Simulation summary

* TaN (tantalum mononitride) (Fm-3m), (111) facet, 17.8 Å thick slab with Ta- and N-terminated faces, cleaved between planes 1.27 Å apart, relaxed in a (1×1) surface cell: r²SCAN (remark: in r2SCAN the structure is unstable, or nearly so, even before it's strained; may depend on the slab's thickness; the slab may have begun to change phase, so it may depend on the thickness; the clean faces are a reconstruction, which may need heat to form; the slab has begun to turn into another phase) work function (on the side cut with Ta outermost) 5.02 eV, work function (on the side cut with N outermost) 4.67 eV
* Rh (metallic rhodium) (Fm-3m), (111) cleavage through a layer of substitutional Hf on Rh sites, Hf coverage 4.0 atoms nm⁻² or 1 per 4 primitive 1×1 cells, no net cell charge, cleavage through a 2.19 Å interlayer gap, Hf on the relaxed free surface after separation: r²SCAN (remark: r2SCAN probably overstates the clean faces' magnetism) work function (of the face with Hf) 4.77 eV
* Ir (iridium) (Fm-3m), (111) cleavage through a layer of substitutional In on Ir sites, In coverage 3.91 atoms nm⁻² or 1 per 4 primitive 1×1 cells, no net cell charge, cleavage through a 2.22 Å interlayer gap, In on the relaxed free surface after separation: r²SCAN work function (of the face with In) 4.78 eV
* VAl3 (vanadium trialuminide) (I4/mmm), (110) facet, D0_22 structure, 15.9 Å slab relaxed in a 1×1 surface cell, cleaved between planes 1.32 Å apart, Al-terminated on one side and V+Al-terminated on the other: r²SCAN (remark: r2SCAN probably overstates the clean faces' magnetism) work function (on the side cut with Al outermost) 3.91 eV, work function (on the side cut with V and Al outermost) 4.57 eV
* TiN (titanium mononitride) (Fm-3m), (243) facet, stepped N-terminated (111), no reconstruction, most stable PBEsol step termination at mid-range μ, minimum coordination 3 on N, ΔN_N = −1 per period vs. bulk and terraces: RPBE on rescaled PBEsol geometries (remark: not checked against measurements) work function 4.89 eV; vs expt.: TiN (Fm-3m): work function = 3.74 eV
* W (tungsten) (Im-3m), (12 5 5) surface plane, off-cut from (211), not reconstructed: r2SCAN+rVV10 on rescaled PBEsol geometries (remark: not checked against measurements; run without spin, though a magnetic state lies lower) work function 4.32 eV
* CdTe (cadmium telluride) (F-43m), (100) facet, 19.7 Å thick slab with Te- and Cd-terminated faces, cleaved between planes 1.64 Å apart, relaxed in a (1×1) surface cell: r²SCAN (remark: the clean faces are a reconstruction, which may need heat to form; may depend on the slab's thickness) work function (on the side cut with Te outermost) 6.03 eV, work function (on the side cut with Cd outermost) 4.06 eV
* Ru (ruthenium metal) (P63/mmc), (0001) cleavage through a layer of substitutional Ag on Ru sites, Ag coverage 3.95 atoms nm⁻² or 1 per 4 primitive 1×1 cells, no net cell charge, cleavage through a 2.13 Å interlayer gap, Ag on the relaxed free surface after separation: r²SCAN work function (of the face with Ag) 4.92 eV
* CuBe (Pm-3m), (100) facet, 16.0 Å thick slab with Cu- and Be-terminated faces, cleaved between planes 1.34 Å apart, relaxed in a (1×1) surface cell: r²SCAN work function (on the side cut with Cu outermost) 4.55 eV, work function (on the side cut with Be outermost) 3.92 eV
* Ni (nickel) (Fm-3m), (553) facet, off-cut from (111), not reconstructed: LDA on rescaled PBEsol geometries (remark: not checked against measurements) work function 5.24 eV; vs expt.: Ni (Fm-3m): work function = 5.01 eV (outgassed surface, photoelectric threshold)
* VSi2 (vanadium disilicide) (P6222), (0001) facet, C40-type, relaxed 1×1 slab of thickness 19.0 Å, cleaved between layers 2.11 Å apart, each face terminated by V and Si atoms: r²SCAN (remark: r2SCAN probably overstates the clean faces' magnetism) work function 4.04 eV; vs expt.: VSi2 (P6222): work function = 3.2 eV (298 K)
* CuAu (P4/mmm), (110) facet, L10 structure, 17.1 Å slab, with a stepped cut in a cell of 2.84 × 7.18 Å: r²SCAN work function 4.67 eV